With GGA-PBEsol, we obtain for a (110)-oriented surface of PdPtFe2 (Pmmm) (film thickness 8.7 Å) a density of states within about 0.2 eV of the Fermi energy of 0.891 states/eV per atom, a spin polarisation of the electronic states near the Fermi level of -60.47 % and a maximum atom-resolved spin moment of 3.066 Bohr magnetons.